Computed values

| Formula | Space group | Case | Method | Result | experimental value |
|---|---|---|---|---|---|
| MgZnO2 | R-3m | - | PBEsol on HSE06 bands+SOC | electron mobility at 300 K (mean over directions) 230.8 cm²/(V s); electron mobility at 300 K (in the basal plane) 220.4 cm²/(V s); electron mobility at 300 K (along c) 251.8 cm²/(V s) | - |
| CdZnSSe | P3m1 | - | PBEsol on HSE06 bands+SOC | electron mobility at 300 K (mean over directions) 520.2 cm²/(V s); electron mobility at 300 K (in the basal plane) 515.0 cm²/(V s); electron mobility at 300 K (along c) 530.5 cm²/(V s); hole mobility at 300 K (mean over directions) 48.63 cm²/(V s); hole mobility at 300 K (in the basal plane) 59.27 cm²/(V s); hole mobility at 300 K (along c) 27.35 cm²/(V s) | - |
| 2H-tin disulfide | No. 164 | -0.8% biaxial strain in the (0001) plane | PBEsol on HSE06 bands+SOC | electron mobility at 300 K (mean over directions) 73.01 cm²/(V s); electron mobility at 300 K (in the strained plane, on average) 79.22 cm²/(V s); electron mobility at 300 K (normal to the strained plane) 60.60 cm²/(V s); hole mobility at 300 K (mean over directions) 12.43 cm²/(V s); hole mobility at 300 K (in the strained plane, on average) 6.349 cm²/(V s); hole mobility at 300 K (normal to the strained plane) 24.59 cm²/(V s) | unstrained SnS2 (P-3m1): electron mobility = 50 cm²/(V s) (single crystal) |
| germanium carbide | No. 166 | +1.2% biaxial strain in the (0001) plane | PBEsol on HSE06 bands+SOC | electron mobility at 300 K (mean over directions) 358.6 cm²/(V s); electron mobility at 300 K (in the strained plane, on average) 303.9 cm²/(V s) | - |
| wurtzite zinc oxide | No. 186 | +1% biaxial strain in the (0001) plane | PBEsol on HSE06 bands+SOC | electron mobility at 300 K (mean over directions) 309.9 cm²/(V s); electron mobility at 300 K (in the strained plane, on average) 340.9 cm²/(V s); electron mobility at 300 K (normal to the strained plane) 248.1 cm²/(V s) | unstrained ZnO (zincite, P63mc): electron mobility = 200 cm²/(V s) (lattice mobility) |
| B1 cadmium sulfide | - | - | PBEsol on HSE06 bands+SOC | electron mobility at 300 K (mean over directions) 198.9 cm²/(V s) | CdS (P63mc): electron mobility = 300 cm²/(V s) (298 K) |
| AlBN2 | P-4m2 | - | PBEsol on HSE06 bands+SOC | electron mobility at 300 K (mean over directions) 661.2 cm²/(V s); electron mobility at 300 K (in the basal plane) 774.4 cm²/(V s); electron mobility at 300 K (along c) 434.8 cm²/(V s); electron mobility at 300 K (in the strained plane, on average) 774.4 cm²/(V s); electron mobility at 300 K (normal to the strained plane) 434.8 cm²/(V s); hole mobility at 300 K (mean over directions) 92.83 cm²/(V s) | - |
| Zn2STe | No. 115 | - | PBEsol on HSE06 bands+SOC | electron mobility at 300 K (mean over directions) 525.4 cm²/(V s); electron mobility at 300 K (in the basal plane) 503.8 cm²/(V s); electron mobility at 300 K (along c) 568.7 cm²/(V s); electron mobility at 300 K (in the strained plane, on average) 503.8 cm²/(V s); electron mobility at 300 K (normal to the strained plane) 568.7 cm²/(V s); hole mobility at 300 K (mean over directions) 184.6 cm²/(V s) | - |